{"compound": "PdXe35(21-30) surface", "space_group": "No. 187", "method": "r2SCAN+rVV10", "surface energy [J/m2]": 0.06}